Simulation summary

Within PET-OMat-S (machine-learned potential), Hf₂ZrMoN₂ [Amm2] (remark: without LO-TO splitting) is found to have a top zone-centre optical mode of 593 cm⁻¹.
SnCd₅SeTe₅ [Cm] was studied in PET-OMAD-S (machine-learned potential), where its K0 equals 51 GPa.
Within SevenNet-l3i5 (machine-learned potential), BaBi₂Sc₂S₇ [R32] is found to have a volume per atom of 37.3 Å^3/atom.
Within MS2, Ga₂AlP₃ [Cm] (Cm order with 44% unlike pairs) (remark: doubtful: it includes the strain energy of another functional's geometry) is found to have a formation energy from the elements of -0.52 eV atom⁻¹.
BaBiO3 [Pm-3m] was studied in r²SCAN, where its Poisson's ratio (Voigt–Reuss–Hill average) equals 0.274, its isotropic aggregate VP equals 5.156 km s⁻¹, its transverse elastic wave velocity in the polycrystal equals 2.875 km s⁻¹ and its Debye temperature from elastic wave velocities equals 372.9 K.
RbCuAlF₆ [P312] was studied in HSEsol, where its maximum local spin moment equals 0.778 μB.
Within HISS, La₄Pb₃ [R3̄] (remark: doubtful) is found to have a calculated Eg of 0.00 eV.
AgCuIn₂Se₂Te₂ [C2] was studied in r²SCAN, where its calculated Eg equals 0.22 eV.
Within DFT-LDA, Ti3Mo2C2N3 [R3m] (at 12 GPa) is found to have an average DOS within approximately ±0.2 eV of the Fermi level of 0.417 states/eV per atom.
ZrGeO4 [R-3m] was studied in optB86b-vdW, where its formation energy from the elements equals -2.39 eV atom⁻¹.
CdSnZn₂O₄ [Imm2] (on the lattice of MgSnZn2O4) was studied in r²SCAN+D3(BJ), where its calculated Eg equals 1.23 eV.
C₂H₆I₅SeTa [Cmc2₁] was studied in HSE06+D3(BJ) (remark: doubtful: it includes the strain energy of another functional's geometry), where its formation energy from the elements equals -0.43 eV atom⁻¹.
Within GGA-PBEsol, SrSbO₃ [C2/m] is found to have a K0 of 137 GPa.
Within rev-vdW-DF2, NbWS₄ [Cm] is found to have a formation energy from the elements of -1.09 eV atom⁻¹.
Within DFT-LDA, AlB₄N₅ [I4̄m2] is found to have a calculated Eg of 3.17 eV.
Within HSE, MgNi₄Sb₂ [R3̄m] (remark: doubtful: it relaxed to a cell whose proportions differ from the given one's by over 8%) is found to have a calculated Eg of 0.00 eV.
Within r²SCAN, Ta2W9Mo [P-3m1] (+1.6% biaxial strain in the (11-20) plane) is found to have an average DOS within approximately ±0.4 eV of the Fermi level of 0.374 states/eV per atom, a strain energy of 12.22 meV atom⁻¹ and an average in-plane normal stress (+ tensile, − compressive) of 7.558 GPa.
Within PET-MAD-S 1.6+D3(BJ) (machine-learned potential), C4H4TlI3N2 [P-1] is found to have a formation energy from the elements of -0.16 eV atom⁻¹.
Within PET-OMAD-S (machine-learned potential), MgAgCl₃ [R3̄] is found to have a volume per atom of 21.6 Å^3/atom.
TaWSn2S8 [P3m1] was studied in GGA-PBEsol, where its average DOS within approximately ±0.4 eV of the Fermi level equals 0.245 states/eV per atom.
C₁₀H₅ClF₂As₂OS [P1̄] was studied in mTASK, where its hole conductivity effective mass (directional harmonic mean) equals 2.623 m_0.
KAs4N3O6 [P6/mmm] was studied in rev-vdW-DF2, where its calculated lowest direct band-gap energy E_dir equals 3.243 eV.
Ti₇W₅ [Cmmm] was studied in GGA-PBEsol, where its volume per atom equals 15.9 Å^3/atom.
Within SevenNet-l3i5 (machine-learned potential), Pd8Ag [I4/mmm] (remark: without LO-TO splitting) is found to have a top zone-centre optical mode of 166 cm⁻¹.
WNb₆ [I4/mmm] was studied in r²SCAN, where its volume per atom equals 17.6 Å^3/atom.
Within r²SCAN, Sn₂Pb₃Se₂Te₃ [Imm2] is found to have a volume per atom of 31.8 Å^3/atom.
Ge₈SiC₇ [P3m1] (at 0.5 GPa) was studied in LDA+SOC, where its calculated Eg equals 0.00 eV.
Within WC, Pt₆InGe [Fmmm] (remark: doubtful: it includes the strain energy of another functional's geometry) is found to have a formation energy from the elements of -0.15 eV atom⁻¹.
Within HSE, Ga₂Al₂NAs₃ [Cm] is found to have a calculated Eg of 0.25 eV.
Ag₉Cu [Pmmm] was studied in HSE, where its calculated Eg equals 0.00 eV.
Within r²SCAN, V₃Ta₅ [P4/mmm] (+2% biaxial strain in the (001) plane) is found to have a volume per atom of 16.6 Å^3/atom.
Within GGA-PBEsol, Cd₃MgS₃Se [Amm2] is found to have a hole conductivity effective mass (directional harmonic mean) of 0.309 m_0 and a median photon energy hν for optical transitions of 5.481 eV.